According to r²SCAN+rVV10, tricarbon tetranitride [Cmcm, no. 63] has a net spin moment of 0.0 μB per atom.

At the r²SCAN level, NaSrU2N5 [P4/mmm] shows an E_f of -1.1 eV per atom.

At the r²SCAN level, CaN8 [P4/mmm, no. 123] shows a maximum zone-center phonon frequency without the nonanalytic correction of 2385 cm-1 and a wavenumber of the softest optical phonon of -35 cm-1.

At the r²SCAN level, Hg3GeSeS4 [P1] shows a volume of 26 Å³/atom.

According to r²SCAN+rVV10, cadmium polonide [F-43m, no. 216] has an energy width of the hyperbolic regime of 0.00 eV, a chroma C* of 7, a lightness index L* of 68, a color coordinate a* of -6, a CIE b* of 4 and an α_sol (flat surface) of 68 %.

According to r²SCAN+rVV10, KNaAl2Se4 [I422] has an E_f of -1.2 eV per atom.

According to r²SCAN+rVV10, CsNaCuI3 [Cmcm, no. 63] has a net spin moment of 0.0 μB per atom.

At the at 0 K, r²SCAN level, Ba3ZrTi2O9 [Cm, no. 8] shows a largest linear electro-optic coefficient at constant strain of 66.59 pm/V, a highest clamped EO figure of merit n³r of 789.7 pm/V and a max. n³r^S/ε (ε parallel to the field) of 7.90 pm/V.

According to r²SCAN+rVV10, TlSn2F7 [P312, no. 149] has an E_f of -2.3 eV per atom.

At the r²SCAN level, Lu3Y2Ge3 [Amm2, no. 38] shows a current spin polarization P (majority minus minority) of 0.0 %, a smallest unscreened plasma frequency for any polarisation direction of 1.75 eV, a maximum plasma frequency over all directions of 2.08 eV, a ρλ of 39.9 10⁻¹⁶ Ω m², a ρ × λ (best axis) of 30.6 10⁻¹⁶ Ω m² and a resistivity times electron mean free path along the axis where the product is largest of 50.1 10⁻¹⁶ Ω m².

According to HSE06, ilmenite-type MgSnO3 [R-3] has a calculated lowest direct bandgap of 4.83 eV, a D_calc of 5.64 g/cm³ and a formation energy with respect to competing phases of 15 meV atom⁻¹.

At the HSE06 level, KNa2Nb2O2(PO4)3 [C2/c] shows a calculated lowest direct bandgap of 3.87 eV.

According to r²SCAN+rVV10, Rb2(IO3)(NO3) [Cm, no. 8] has a D_calc of 3.98 g/cm³, a formation energy with respect to competing phases of 27 meV atom⁻¹ and a cohesive energy (E_coh) of 3.57 eV per atom.

At the strained cells' levels (r²SCAN, without spin-orbit coupling) level, α-tellurium(IV) oxide [P4_12_12, no. 92] (temperature: 300, bands: hse06, carriers: holes, doping: 19) shows a deformation potential E_def of the valence band of 1.0 eV.

According to HSE06, LiMoO3F [C2/m] has a calculated energy gap of 4.9 eV.

According to HSE06, Li4WO5 [I4/m, no. 87] has an E_f of -2.2 eV per atom.